HSE06 gives manganese chromate in P2/c, #13 a calculated smallest direct gap of 1.53 eV. r2SCAN predicts that Ga4Pt3IrCa2 in P-4m2, #115 has an ε2^inter(3 eV) of 7.9 and an ε2^inter(5 eV) of 5.6. r²SCAN+rVV10 gives ZnY3S in Pnma, #62 a nearest-neighbour Y–S distance of 2.70 Å and a nearest-neighbour Y–Zn distance of 3.01 Å. r2SCAN gives RhMg2Si2 in P4/mbm, #127 a ρλ figure of merit along the worst transport axis of 31.8 ×10⁻¹⁶ Ω m². r2SCAN gives BiTi2 in I4/mmm, #139 a mean atoms-in-molecules (AIM) charge on Ti of 0.61 e and a mean atoms-in-molecules (AIM) charge on Bi of -1.22 e. r2SCAN gives Sn2FeLa2 in C2/m, #12 an electronic density of states N(EF) with SO coupling of 0.47 per eV per atom. r2SCAN gives Zr2Ni4ZnAl in P-3m1 a G-modulus of 59.6 GPa, a Young's modulus (Y) of 159 GPa, a Poisson coefficient of 0.33, a crystal density of 7.36 g/cc, a hydrostatic bulk modulus of 159 GPa and a universal anisotropy index (5G_V/GR + KV/KR − 6) of 0.08. r2SCAN gives Ga2Ba2SiO7 in P2_1, #4 a number of electrons in occupied 5p states per Ba atom of 5.9, an occupied Ba 5p band centre relative to the VBM of -10.13 eV, a number of electrons in occupied 4s states per Ga atom of 0.5, an occupied Ga 4s band centre relative to the VBM of -5.46 eV, a number of electrons in occupied 4p states per Ga atom of 0.8 and an occupied Ga 4p band centre relative to the VBM of -3.20 eV. r²SCAN+rVV10 predicts that ZnKCsI4 in P2_1/m, #11 has a number of electrons in occupied 5p states per Cs atom of 6.0, an occupied Cs 5p band centre relative to the VBM of -7.47 eV, a number of electrons in occupied 3p states per K atom of 6.0, an occupied K 3p band centre relative to the VBM of -12.86 eV, a number of electrons in occupied 3d states per Zn atom of 10 and an occupied Zn 3d band centre relative to the VBM of -6.02 eV. r2SCAN gives CuCaAs2 in Cmcm, #63 a ρλ figure of merit along the worst transport axis of 127 ×10⁻¹⁶ Ω m². r²SCAN+rVV10 predicts that C13H18BrNO2 in P-1, #2 has an electron band mass of 4.80 m_e. r²SCAN+rVV10 gives In2KCsI8 in R-3, #148 a density of states effective mass for electrons of 0.65 m_e, an effective density of states in the conduction band at 300 K of 1.3e+19 cm⁻³, an energy of the next conduction band above the lowest one of 0.26 eV, a mh* of 3.7 m_e, a hole density-of-states effective mass of 6.6 m_e and an effective DOS Nv (T = 300 K) of 4.2e+20 cm⁻³. r2SCAN gives FeNbTi3 in C2/m, #12 a mean atomic volume of 16 Å³/atom. r2SCAN gives MgAg3Zn2 in P4/mmm a magnitude of the Zn quadrupole coupling constant of 0.487 MHz and a highest nuclear quadrupole resonance frequency of zinc of 0.146 MHz. r2SCAN predicts that W2EuCsO8 in C2/c, #15 has a formation energy relative to the convex hull of 0.0 meV atom⁻¹, an energy of cohesion of 6.06 eV atom⁻¹, a crystal density of 7.66 g/cc and an energy of formation including the spin-orbit interaction of -2.599 eV atom⁻¹. r2SCAN predicts that Rh2CuZn8 in Immm has an ε2^inter(0.5 eV) of 103, an ε2^inter(0.75 eV) of 74, an ε2^inter(1 eV) of 42, an ε2^inter(1.25 eV) of 32, an ε2^inter(1.5 eV) of 23 and an ε2^inter(2 eV) of 14. r2SCAN gives Ga4PtIr3 in P4/mmm, #123 an average Bader volume per Ir atom of 17.9 Å³, an average Bader volume per Pt atom of 18.8 Å³ and an average Bader volume per Ga atom of 10.2 Å³. r2SCAN predicts that CoZr3N in Cmcm, #63 has a number of electrons in occupied 4d states per Zr atom of 2.9, a centre of gravity of the occupied Zr 4d states with respect to the Fermi energy of -2.13 eV, a number of electrons in occupied 3d states per Co atom of 7.8, a centre of gravity of the occupied Co 3d states with respect to the Fermi energy of -2.09 eV, a number of electrons in occupied 2p states per N atom of 4.1 and a centre of gravity of the occupied N 2p states with respect to the Fermi energy of -4.69 eV. r2SCAN gives Sr5Ge5Si2 in C2/m a mean atoms-in-molecules (AIM) charge on Sr of 1.34 e, a mean atoms-in-molecules (AIM) charge on Ge of -1.11 e and a mean atoms-in-molecules (AIM) charge on Si of -0.57 e. r²SCAN+rVV10 predicts that Bi2Sn2Hg in C2/m, #12 has a reflectivity at 450 nm of 79 %, a reflectivity at 550 nm of 81 %, a reflectivity at 633 nm of 83 % and a reflectivity at 650 nm of 83 %. r2SCAN predicts that RbLuBeF6 in P21/m has a mean atomic volume of 13 Å³/atom. r2SCAN gives ZnCuRuLa2 in P2_1/m, #11 an ε2^inter(3 eV) of 14 and an ε2^inter(5 eV) of 7.5. r2SCAN predicts that Ca2GaVO6 in P21/c has a nearest-neighbour V–O distance of 1.87 Å, a nearest-neighbour Ga–O distance of 1.96 Å and a nearest-neighbour Ca–O distance of 2.33 Å. r²SCAN shifted to the HSE06 gap predicts that Cr3K2O10 in P2_1/c, #14 has an E_onset (direct absorption, α = 1/μm) of 3.47 eV, a calculated blueshift of the absorption onset from the bandgap of 0.02 eV, an E_onset (direct absorption, α = 10/μm) of 4.06 eV, an α_direct at λ = 589 nm of 0.00 per μm and an ideal PCE at 0.5 μm absorber thickness (direct transitions only) of 1.1 %.